First-principles data

tetragonal Zr2MnPd9 (P4/mmm) by DFT (r2SCAN) → orbital-resolved DOS at EF for Zr 4d (eV⁻¹ per Zr atom) 0.30, orbital-resolved DOS at EF for Mn 3d (eV⁻¹ per Mn atom) 0.17, orbital-resolved DOS at EF for Pd 4d (eV⁻¹ per Pd atom) 0.16
triclinic C16H18CuN4O12 (P-1) by r²SCAN+rVV10 → ratio of bulk modulus to shear modulus 2.22, longitudinal sound velocity vL 4.74 km/s, speed of sound (transverse waves) 2.52 km/s, vm 2.81 km/s, Debye temperature θD 407 K, lower limit of lattice thermal conductivity 1.3 W/(m K)
triclinic C24H42As2Cl2Pt (P-1) by r²SCAN+rVV10 → bulk elastic modulus 12 GPa
monoclinic Li3Eu2NbN4 (C2/c) by DFT (r2SCAN) → local magnetic moment on Eu 6.69 μB, local magnetic moment on Nb 0.04 μB